[HSE06@PBE] tetragonal ZrO₂ (zirconia) (space group P4₂/nmc, #137), (1 0 0)-oriented surface, 5.4 Å film: computed E_g = 4.39 eV; vs expt.: bulk ZrO2 (tetragonal, P42/nmc): band gap = 5.8 eV